Simulation summary

cyclo[CH(SiH)CHCHCHCH]* + * → cyclo[CH(Si)CHCHCHCH]* + H* on NiSi(111) (Ni/Si-terminated) | r2SCAN+rVV10//rev-vdW-DF2 (remark: the same calculation in rev-vdW-DF2 missed its lab check; the saddle is mainly another motion than the bond's breaking) | reaction barrier measured from the adsorbed reactant: 0.57 eV